Calculated properties

Crystal	Space group	System	Functional	Remark	Result
SnSi₃C₂Ge₂	Pm	+1.6% biaxial strain in the (010) plane	GFN1-xTB (tight binding)	-	average volume per atom 17.4 Å³ per atom
ordered Si₀.₁₂₅Ge₀.₈₇₅	P3m1	-	PBEsol	without LO-TO splitting	highest Γ-point phonon frequency 392 cm^-1
hexagonal BN	-	-1.5% biaxial strain in the (0001) plane	rev-vdW-DF2	-	electron effective mass 0.52 m_0
Bi	P4/nmm	at 1 GPa	PBEsol	-	relative volume change -1.940 %